Compound & System & Method & Remark & Result \\
\hline
Ge•(O₂Ge) dangling bond near the Ge(001)/GeO2 boundary in interface model 2 & 1.1 Å into the amorphous GeO2 from interface 1, total charge 0, reaction: Ge• + HF → Ge-F + H & HSE06 & one path at one site in one model; a route with other bond changes is lower; an end point may not be fully relaxed; more than one step, with one saddle converged; not checked against measurements & energy of the transition state relative to the neutral dangling bond alone and HF in the gas 1.80 eV \\
silicon dangling bond back-bonded to three silicon atoms near the interface of Si2N2O with Si(001) & 1.0 Å into the Si from interface 2, total charge 0, reaction: Si• + HF → Si-F + H & r²SCAN+rVV10 & one path at one site in one model; a route with other bond changes is lower; the released atom ends up bonded, not free; not checked against measurements & energy of the transition state relative to the neutral dangling bond alone and HF in the gas 1.19 eV \\
Si dangling bond back-bonded to two Si and one O near the HfO2/Si(001) interface & 0.4 Å into the Si from interface 1, the upper (001) face of Si against HfO2, total charge 0, reaction: Si• + HF → Si-F + H & HSE06 & one path at one site in one model; the released atom ends up bonded, not free; an end point may not be fully relaxed; more than one step, with one saddle converged; not checked against measurements & energy of the transition state relative to the neutral dangling bond alone and HF in the gas 0.38 eV \\
Si dangling bond back-bonded to two Si and one O near the Al2O3/Si(001) interface & 0.6 Å into the Si from interface 1, the upper (001) face of Si against Al2O3, total charge 0, reaction: Si• + HF → Si-F + H & HSE06 & one path at one site in one model; a route with other bond changes is lower; the released atom ends up bonded, not free; not checked against measurements & energy of the transition state relative to the neutral dangling bond alone and HF in the gas 1.15 eV \\
Si dangling bond back-bonded to two Si and one O near the SiO2/Si(001) interface & 1.2 Å into the Si from interface 1, total charge 0, reaction: Si• + HF → Si-F + H & r²SCAN+rVV10 & one path at one site in one model; the released atom ends up bonded, not free; more than one step, with one saddle converged; not checked against measurements & energy of the transition state relative to the neutral dangling bond alone and HF in the gas 0.37 eV \\
a Si dangling bond (backed by three N) near the interface of Si3N4 on the polar faces of Al0.25Ga0.75N & 1.0 Å into the amorphous Si3N4 from interface 2, the N face, (000-1), of Al0.25Ga0.75N against Si3N4, total charge 0, reaction: Si• + HF → Si-F + H & LC-ωPBE & one path at one site in one model; the released atom ends up bonded, not free; not checked against measurements & energy of the transition state relative to the neutral dangling bond alone and HF in the gas -0.38 eV; reaction energy from separated reactants to separated products -0.82 eV \\